First-principles data

Formula & Space group & Case & Method & Remark & Result \\
\hline
4H-SiC & P63mc & Ga on Si's site next to interstitial O, in its lowest form at each charge & r²SCAN & the pair may not be bound; not checked against measurements & lowest principal value of the elastic dipole (positive if it expands the crystal) (charge -1, Fermi level at the valence band top) 12.0 eV; middle principal value of the elastic dipole (positive if it expands the crystal) (charge -1, Fermi level at the valence band top) 12.7 eV; highest principal value of the elastic dipole (positive if it expands the crystal) (charge -1, Fermi level at the valence band top) 37.7 eV \\
sapphire (aluminum oxide) & - & Ta interstitial defect, energetically preferred configuration in each charge state & r²SCAN & the same atoms are lower as another defect; a doubtful state; the supercell may bias an open shell's anisotropy; not checked against measurements & lowest principal value of the elastic dipole (positive if it expands the crystal) (charge +4, Fermi level at the valence band top) 27.1 eV; middle principal value of the elastic dipole (positive if it expands the crystal) (charge +4, Fermi level at the valence band top) 27.1 eV; highest principal value of the elastic dipole (positive if it expands the crystal) (charge +4, Fermi level at the valence band top) 67.3 eV \\
monoclinic hafnia & P2$_{1}$/c & Y–Cu defect pair (Y$_{Hf}$–Cu$_{i}$), energetically preferred configuration in each charge state & r²SCAN & not checked against measurements & lowest principal value of the elastic dipole (positive if it expands the crystal) (charge 0) 8.3 eV; middle principal value of the elastic dipole (positive if it expands the crystal) (charge 0) 13.0 eV; highest principal value of the elastic dipole (positive if it expands the crystal) (charge 0) 23.0 eV \\
monoclinic zirconium dioxide & P2$_{1}$/c & Nb–Y defect pair (Nb$_{Zr}$–Y$_{Zr}$), energetically preferred configuration in each charge state & r²SCAN & the supercell may bias an open shell's anisotropy; not checked against measurements & lowest principal value of the elastic dipole (positive if it expands the crystal) (charge -1, Fermi level at the valence band top) 2.6 eV; middle principal value of the elastic dipole (positive if it expands the crystal) (charge -1, Fermi level at the valence band top) 4.6 eV; highest principal value of the elastic dipole (positive if it expands the crystal) (charge -1, Fermi level at the valence band top) 8.2 eV \\